Simulation summary

When Ni substituting for Fe in W2FeB2 (P4/mbm) (1 in 6) is calculated with r²SCAN, the substitution energy E_sub is -0.02 eV.
When N_i^{0} in Mg14MnGa (P-6m2, hexagonal) (48-atom host supercell) is calculated with r²SCAN, the maximum displacement of a host atom from its unrelaxed position is 0.106 Å.
We ran r²SCAN on Ta_Mo in W3MoCrN5 (P3m1, trigonal) (on 1 of 4 sublattice sites) and found that its DOS near E_F (about ±0.4 eV) is 0.595 states/eV per atom.
We ran PBEsol on Sc_Sn in RhSn2 (I4/mcm, tetragonal) (on 1 of 16 sublattice sites) and found that its DOS near E_F (about ±0.4 eV) is 0.394 states/eV per atom.
We ran HSE06 on Ca_Cu in L12 PtCu3 (on 1 of 24 sublattice sites) and found that its substitution energy E_sub is -0.22 eV.
When Si_In in Ti3InN (C2/m, monoclinic) (on 1 of 6 sublattice sites) is calculated with r²SCAN, the DOS near E_F (about ±0.4 eV) is 0.584 states/eV per atom.
When the (100) surface of sodium monouranate (Na2UO4) (Pbam, orthorhombic) (14.2 Å thick) is calculated with PBEsol+U+D3(BJ), the surface energy per unit area is 0.89 J m-2.
When Si_Mg^{0} in MgNiSi3 (I4mm, tetragonal) (25-atom host supercell) is calculated with PBEsol+DMFT, the largest persistent d-electron local moment in the paramagnet is 0.035 Bohr magnetons and the max. instantaneous d moment is 0.951 Bohr magnetons.
When a neutral Zn vacancy (site 1 of 3) in 6H-ZnS (P63mc) (36-atom cell) is calculated with LDA, the maximum local spin moment is 0.000 Bohr magnetons.
We ran LDA on Zn2Ge3O8 (C2/m) and found that its calculated direct band gap is 2.181 eV.
We ran PBEsol on Rb4K4Ag4As3P (Cm, monoclinic) and found that its CBM effective mass is 0.40 m_e.
We ran PBEsol on the (001) surface of Pb4S3Se (P2_1/m, monoclinic) (11.9 Å thick) and found that its surface energy per unit area is 0.21 J m-2.
We ran r²SCAN on TiNb3NiCu3 (Pmm2, orthorhombic) and found that its average distance from Nb to its 14 nearest neighbors is 2.900 Å.
We ran PBEsol on A15 V3Pd (Pm-3n) and found that its DOS near E_F (about ±0.4 eV) is 1.330 states/eV per atom.
We ran r²SCAN on the (010) surface of BeZnS2 (Pmn2_1, orthorhombic) (14.5 Å thick) and found that its VBM depth below vacuum is 6.22 eV.
We ran HSE06 on Al_In (site 1 of 2) in a sheet of indium sesquitelluride (In2Te3) (on 1 of 14 sublattice sites) and found that its VBM depth below vacuum is 5.13 eV.
We ran r2SCAN+rVV10 on Ga6TeSe2S3 (P3m1, trigonal) and found that its ΔE_f is -0.66 eV/atom.
When Ga5P3As2 (Cm, monoclinic) is calculated with MACE-MPA-0 (machine-learned potential), the lowest optical phonon frequency at Γ (imaginary shown as negative) is 75.83 cm^-1.
When a vanadium substitutional on Cr in Sc2CrC2 (C2/m, monoclinic) (on 1 of 6 sublattice sites) is calculated with r²SCAN, the lattice parameter a is 10.24 Å, the b is 4.697 Å, the c is 6.245 Å, the average bond length at the dopant site (3 nearest neighbors) is 1.952 Å and the ΔV_atom/V_atom is 0.661 %.
We ran r²SCAN on CoCu3Al6 (P3m1, trigonal) and found that its DOS near E_F (about ±0.4 eV) is 0.187 states/eV per atom.
We ran MACE-MPA-0 (machine-learned potential) on Sr2AgGe2 (C2/m, monoclinic) and found that its ΔE_f is -0.52 eV/atom.
We ran SevenNet-l3i5 (machine-learned potential) on Be2SeTe (I-42d) and found that its bulk modulus B_0 is 56 GPa.
When a neutral As vacancy (site 1 of 3) in In4Al2P3As3 (Pmm2) (24-atom cell, from the pure elements) is calculated with LDA (remark: doubtful: it includes the strain energy of another functional's geometry), the defect formation enthalpy ΔH_f is 3.24 eV.
We ran HSE06 on the (010) surface of LaAu6 (C2/c, monoclinic) (7.8 Å thick) (remark: doubtful: it includes the strain energy of another functional's geometry) and found that its surface energy per unit area is 0.91 J m-2.
We ran r2SCAN+D3(BJ) on a nanosheet of niobium(IV) sulfide (NbS2) (P-6m2, hexagonal) (thickness of 2 layers) and found that its DOS near E_F (about ±0.2 eV) is 0.890 states/eV per atom.
We ran vdW-DF3-opt1 on the (001) surface of TaNb5Mo6 (Immm) (6.8 Å film) and found that its DOS near E_F (about ±0.2 eV) is 1.202 states/eV per atom.
When N substituting for O (site 5 of 5) in NaTePO5 (P-1) (1 in 20) is calculated with SevenNet-0 (machine-learned potential), the substitution energy E_sub is 4.04 eV.
When Pd substituting for Ru in Nb4VRu (P4/mmm) (1 in 4) is calculated with AM05, the DOS near E_F (about ±0.4 eV) is 1.003 states/eV per atom.
When YScPt (P-62m) is calculated with SCAN+rVV10, the DOS near E_F (about ±0.2 eV) is 1.022 states/eV per atom.
When V_Cu^{0} (next to 10 Cu and 2 Sn) in Cu7Sn (Fm-3m, cubic) (32-atom host supercell) is calculated with N12, the DOS near E_F (about ±0.4 eV) is 0.286 states/eV per atom.
When In_Ca (site 2 of 3) in SrCa3Hf4O12 (Pm, monoclinic) (on 1 of 6 sublattice sites) is calculated with HSE06, the calculated maximum bandgap in the neighbourhood of the Fermi energy is 2.819 eV, the calculated HOMO-LUMO energy gap ΔE_HL is 1.373 eV, the M_tot per cell is 1 Bohr magnetons and the maximum local spin moment is 0.237 Bohr magnetons.
We ran AM05 on Cu_Mg (10-fold site) in Mg5YPt (Cmcm, orthorhombic) (on 1 of 30 sublattice sites) (remark: doubtful: it includes the strain energy of another functional's geometry) and found that its substitution energy E_sub is 0.42 eV.